First-principles data

gaseous AsFCl2 was studied in PBE0-D3(BJ), where its d(As-F), centre to ligand equals 1.729 Å, its d(As-Cl), centre to ligand equals 2.162 Å, its q_IAO of the central As equals 1.06 e and its net Bader charge on the As center equals 1.62 e.

Within ωB97X-D3(BJ), gaseous AsFBr2⁺ (doublet, cation of: dibromofluoroarsine) is found to have an As–F distance of 1.684 Å, an As–Br distance (center to ligand) of 2.224 Å, a Br-As-Br bond angle of 114 ° and a Br–As–F valence angle of 106 °.